First-principles data

ωB97M-V/SMD//B3LYP-D4 gives the third transition state in the aqueous cleavage of the Si-N bond of Si(NH2)F2-N(SiH3)2 (a cluster model of silicon nitride) by H3PO4 with H3O⁺ (3 further explicit waters, etchant at 1 mol/L, its parts already together, associative path; at this point: H transfer) a Wiberg bond order (WBO) of the silicon–nitrogen bond to the leaving group of 0.56, an IAO atomic charge at the Si centre of 1.86 e and an intrinsic atomic orbital (IAO) charge of the departing nitrogen of -1.22 e. DFT-r2SCAN gives one impact of a neutral 75 eV Ar atom on Cu(111) without adsorbates (perpendicular incidence, nominal impact point 0.1 Å from the topmost Cu, incidence axis 0.10 Å from Cu in the top layer and 1.36 Å from Cu 2.1 Å below that layer, T$_s$ = 0 K) (remark: not checked against measurements; the pseudopotentials make the closest collision's repulsion too high; one trajectory, not a mean) a net energy change of the relaxed slab plus any departed species at rest, relative to the pristine slab and the free projectile of 1.84 eV. HSE06 ΔSCF on r2SCAN geometries predicts that the Sc$_{\mathrm{Al}}$-Sc$_{\mathrm{Al}}$ associate in wurtzite AlN [P6$_3$mc] (charge 0, atom: N with 4 Al at 1.91 to 1.94 Å and 1 Sc at 2.88 Å, 2.9 Å from the defect) (remark: such values missed their lab check) has a N 1s BE shift vs. pristine crystal of 0.30 eV. DFT-r2SCAN predicts that an O atom (bonded to 1 In and 2 Ga; 3.12 Å from the defect) at an O vacancy (charge +2; the missing O was bonded to 1 In and 2 Ga; nearest metals Ga at 2.1 Å, Ga at 2.4 Å, Ga at 2.8 Å, In at 3.2 Å and Ga at 3.4 Å) in amorphous In-Ga oxide (In:Ga = 1:2) (remark: such values missed their lab check; a learned potential made the glass; includes a lasting rearrangement of the glass) has a ¹⁷O NMR quadrupolar coupling parameter C_Q of 6.13 MHz and a quadrupolar asymmetry parameter η$_Q$ of 0.66. r2SCAN+rVV10 gives the reaction Si-N + CH3OH → Si-OCH3 + H-N of one molecule with one Si-N bond in H-containing amorphous SiOCN (11 at.% H, simulated as Si$_{40}$O$_{40}$N$_{18}$C$_{10}$H$_{14}$) (at one 1.78 Å bond picked as typical, with the attacked Si bonded to 1 O, 2 N and 1 C, and the leaving N to 3 Si at angles of 109° and 126° to the bond, at the transition state) (remark: the glass is a bond-switching model; the attacked bond doesn't fully break; a higher saddle may lie on the way) an imaginary frequency (rest of the glass fixed) of 783 1/cm, an interatomic distance from the attacked Si center to the leaving-group N of 1.95 Å, a distance from the molecule-derived O to the attacked Si site of 1.91 Å, a r(O_mol···H_transferred) of 1.27 Å and a N···H distance (leaving atom to transferred atom) of 1.22 Å. PBEsol (partly with r2SCAN force constants) + T-matrix predicts that P on O's site in ZnInGaO4 [R3m] (ordered model, (3 Ga + 1 Zn)-coordinated O site, charge +1, P relaxed off the site) (remark: not checked against measurements; the defect's scattering is probably a little low; a charged defect's resonance can depend on the cell's size; the real, disordered material conducts heat much less well) has a frequency of the lowest phonon-scattering resonance, sharp or broad, determined from scattering phase shifts of 2.1 THz. BEEF-vdW on rev-vdW-DF2 geometries predicts that an ordered monolayer of the phosphonic acid C2H7O3P (R-PO(OH)2 → RPO3H* + H*, R = ethyl, H* on a surface anion) on clean wz-ZnO(10-10) surface (surface density 3.98 molecules per nm², 2 in each cell) (remark: this kind of calculation missed its lab check; such changes were mostly too negative; a proton has passed between the heads, so the equation gives their average form) has a WF shift vs. uncoated substrate (flat-band vacuum-level step) of -0.11 eV. HSE06 on r2SCAN geometries predicts that an In atom (bonded to 4 O; to 5 O without the defect; 2.31 Å from the defect) at an O vacancy (charge +2; the missing O was bonded to 3 In and 1 Zn; nearest metals In at 2.3 Å, In at 2.3 Å, In at 2.6 Å, Zn at 2.7 Å and In at 3.3 Å) in a-In-Zn-O (cation ratio In:Zn = 2:1) (remark: such values missed their lab check, which had only other elements; a learned potential made the glass; includes a lasting rearrangement of the glass) has a ¹¹⁵In NMR quadrupolar coupling parameter C_Q of 231 MHz.